Task: estimate the MS-PBEl result for the (11-20) surface of LaNiSb [P63/mmc] (10.9 Å film).
Answer: work function φ 3.53 eV

Q: What does BEEF-vdW give for the (11-20) surface of Sc2InSe [P63/mmc] (5.4 Å film)?
A: The work function φ is 3.61 eV.

Q: What does GGA-PBEsol give for Ti$_{2}$V$_{2}$CN$_{3}$(11-20) [R-3m] (slab thickness = 7.4 Å)?
A: The work function φ is 3.69 eV.

Q: What does r2SCAN+SOC give for CaZrP(100) [P4/nmm] (slab thickness = 6.2 Å)?
A: The work function φ is 3.49 eV.

Q: What does GGA-PBEsol give for Y$_{6}$Rh$_{5}$Cu(010) [Cmmm] (slab thickness = 21.5 Å)?
A: The work function φ is 3.49 eV.

Q: What does GGA-PBEsol give for Ti$_{6}$C$_{3}$N$_{2}$(110) [C2/m] (slab thickness = 4.3 Å)?
A: The work function φ is 3.04 eV.

Task: estimate the GGA-PBEsol result for a thin film exposing the (110) face of Ag$_{3}$CuAl$_{2}$ (slab thickness of about 9 Å, indexed in the ordered cell, Ag atoms nearest the surface replaced with Ir).
Answer: work function φ 4.72 eV

Task: estimate the LDA result for hexagonal RbMo3Se3(0001) surface [#176] (slab thickness = 6.7 Å).
Answer: work function φ 4.40 eV